{"formula": "GeIrTe4", "sg": "C2/m", "xc": "r2SCAN+rVV10", "imaginary part of the interband dielectric function at 3 eV": 16, "imaginary part of the interband dielectric function at 5 eV": 8.1}